An Au interstitial defect in β-trisilicon tetranitride (charge -2, spin 1/2, about Cs symmetry, nucleus: Si with 4 N at 1.74 to 1.79 Å, 2.92 Å from the atom with the most spin) was studied in DD-PBE0 on HSE06 geometries (remark: this charge is never the stable one), where its net spin on the atom (in its Voronoi cell) equals 0.007 electrons.
An Y interstitial defect in diamond cubic elemental silicon (space group Fd-3m) (charge 0, spin 3/2, about Td symmetry, nucleus: Si with 4 Si at 2.35 Å, 9.73 Å from the atom with the most spin, mean of 12 alike) was studied in DD-PBE0 on HSE06 geometries (remark: the ground state is unsure; probably depends on the cell's size), where its net spin on the atom (in its Voronoi cell) equals 0.004 electrons.